Simulation summary

Within r2SCAN, BaCaK₂Nb₂O₈ in P3̄m1 is found to have a net spin moment of 0.00 μB per atom.

Within r2SCAN, Ti₃W₂B₄ (titanium tungsten boride) in Immm is found to have a net spin moment of 0.00 μB per atom.

Within r2SCAN, CsK₂NaGe₉ (cesium potassium sodium germanide) in I4mm is found to have a net spin moment of 0.00 μB per atom.

Hf₃Ta₅C₄ (hafnium tantalum carbide) in Pmc2₁ was studied in r2SCAN, where its net spin moment equals 0.00 μB per atom.

half-Heusler FeSbTi was studied in r2SCAN, where its net spin moment equals 0.33 μB per atom.

BiMg2InO6 in R3 was studied in r2SCAN, where its net spin moment equals 0.00 μB per atom.

KBeAs in C2/m was studied in r2SCAN, where its net spin moment equals 0.00 μB per atom.

Sc2NbWC3H in R3m was studied in r2SCAN, where its net spin moment equals 0.00 μB per atom.

Within r2SCAN+rVV10, C₂NTa₄ in P3̄m1 is found to have a net spin moment of 0.00 μB per atom.

InZrTe in P4/nmm was studied in r2SCAN, where its net spin moment equals 0.00 μB per atom.

Within r2SCAN, Zr₆Re₆AlSi₅ (zirconium rhenium aluminum silicide) in P6̄ is found to have a net spin moment of 0.00 μB per atom.

BeIn4Ga2F8 in I-4m2 was studied in r2SCAN+rVV10, where its net spin moment equals 0.00 μB per atom.

V₃B (vanadium boride) in Cmcm was studied in r2SCAN, where its net spin moment equals 0.00 μB per atom.

Within r2SCAN, Ta4NiP in P4/nbm is found to have a net spin moment of 0.00 μB per atom.

YRe₄Si₂ (yttrium rhenium silicide) in P4₂/mnm was studied in r2SCAN, where its net spin moment equals 0.00 μB per atom.

B₅SiZr₃ in P6̄2m was studied in r2SCAN, where its net spin moment equals 0.00 μB per atom.

TlSrInO₄ (thallium strontium indium oxide) in P2₁/m was studied in r2SCAN, where its net spin moment equals 0.00 μB per atom.

AgTi₂NbTe₆ (silver titanium niobium telluride) in C2/m was studied in r2SCAN (remark: the magnetic order is undecided), where its net spin moment equals 0.20 μB per atom.

Be₂HfF₈ (beryllium hafnium fluoride) in P4̄n2 was studied in r2SCAN, where its net spin moment equals 0.00 μB per atom.

TiNbB2 in Amm2 was studied in r2SCAN, where its net spin moment equals 0.00 μB per atom.

Ba₃BrN₂Th in R3m was studied in r2SCAN+rVV10 (remark: the magnetic order is undecided), where its net spin moment equals 0.14 μB per atom.

the Ni-In compound Ni₃In in P6₃/mmc was studied in r2SCAN, where its net spin moment equals 0.00 μB per atom.

ZnS (zinc sulfide) in Pbam was studied in r2SCAN, where its net spin moment equals 0.00 μB per atom.

NaMnAs in P4/nmm was studied in r2SCAN, where its net spin moment equals 0.00 μB per atom.

Pd₈Ge (palladium germanide) in I4/mmm was studied in r2SCAN, where its net spin moment equals 0.00 μB per atom.

Within r2SCAN, Hf₃InB₄ (hafnium indium boride) in P6̄m2 is found to have a net spin moment of 0.00 μB per atom.

Within r2SCAN, the Hf-Zn-Sn compound Hf₉ZnSn₂ in P4/mmm is found to have a net spin moment of 0.00 μB per atom.

Within r2SCAN, Mo₂Ni₃P (molybdenum nickel phosphide) in Fd3̄m (remark: the magnetic order is undecided) is found to have a net spin moment of 0.11 μB per atom.

Within r2SCAN, Bi₃Re₂O₉ (bismuth rhenium oxide) in C2/m is found to have a net spin moment of 0.00 μB per atom.

pyrochlore Bi₂Ir₂O₇ was studied in r2SCAN, where its net spin moment equals 0.00 μB per atom.

Within PBEsol, TaCoSi (tantalum cobalt silicide) in Pnma is found to have a net spin moment of 0.00 μB per atom.